Simulation summary

compound; case; functional; remark; Δ(E_CBM − EF) at the top interface relative to the stoichiometric termination [eV]
shorted thin-film capacitor of wurtzite-structured Al0.67Sc0.33N(0001) with Ti-terminated TiN(111) as top and bottom electrodes; 8 cation planes thick, ordered alloy with zigzag chains of the rarer cation, rock-salt TiN strained to fit the film, abrupt single-domain model, with 1/3 N removed and 1/3 O added for each outermost cation at its top interface, polarized away from the top interface; LDA on r²SCAN+rVV10 geometries; "not checked against measurements; the electrode is strained by up to 5.6%; a band edge may be pinned at the Fermi level"; -0.30